Computed values

At the DD-r2SCANH with spin-orbit coupling level, rhombohedral calcium indium sulfide (No. 166) shows a computed band gap of 2.13 eV. In experiments on CaIn2S4 (Fd-3m), the optical gap is 2.03 eV (powder, direct, hydrothermal microspheres, UV-Vis DRS Tauc plot).
At the HSE06 level, Pd2SeS2Cl (C2/m) shows a computed band gap of 1.09 eV.
At the r2SCAN level, tetragonal Np2 S2 Se3 (No. 132) shows a computed band gap of 0.00 eV.
At the HSE06 level, rhombohedral Bi2 Li4 Sr1 (No. 166) shows a computed band gap of 0.97 eV.